Computed values

formula, symmetry, case, functional, remark, electron affinity [eV], experiment
Bi2O2Te, -, "(101)-oriented slab, thickness ≈ 8 Å, indices referred to the ordered cell, Sb substituted for the outermost Bi", HSEsol, -, 3.77, -
rhombohedral BiSbSe3, R3m, "two-dimensional crystal, 2 monolayers", PBE, doubtful, 5.04, -
orthorhombic Na3Ag2Cl5(010), Immm, film 5.5 angstroms in thickness, r²SCAN, -, 2.73, -
galena (PbS), Fm-3m, "(110) surface, 8.5 Å film", r²SCAN, -, 3.16, PbS (Fm-3m): electron affinity 4.6 eV (300 K)
rhombohedral Pb2SeTe(11-20), R-3m, film 4.4 angstroms in thickness, LAK, -, 3.29, -
beta-NaFeO2-type MgSiN2(100), -, film 7.9 angstroms in thickness, PBE, -, 2.36, -
MoS2, -, "neutral Mo vacancy in a sheet, 36-atom cell", LAK, -, 5.63, -
BAl2As2Sb, Imm2, "(100) surface, 3.9 Å film", PBE+D3(BJ), -, 3.80, -
In5PAs4, I-4m2, "(100) surface, 4.3 Å film", r²SCAN, -, 3.61, -
rhombohedral ScInO3(0001), R-3, film 18.9 angstroms in thickness, r²SCAN+rVV10, -, 2.89, -
Ti2N2O, Cmc21, "(010) surface, 6.1 Å film", PBE, -, 2.76, -
Sb4Se5S, -, sheet, PBEsol+D3(BJ), -, 4.59, -
rhombohedral GaAlSb2(11-20), R3m, film 8.7 angstroms in thickness, PBEsol, -, 4.13, -
In2AlSb3, P3m1, "(11-20) surface, 4.5 Å film", LDA, -, 3.94, -
alpha-cristobalite SiO2, P41212, "(001) surface, 8.7 Å film", PBE, -, 4.50, "SiO2 (amorphous): electron affinity 0.9 eV (300 K, approximate)"
monoclinic GeSiO4(010), Cc, film 4.4 angstroms in thickness, PBE, -, 4.16, -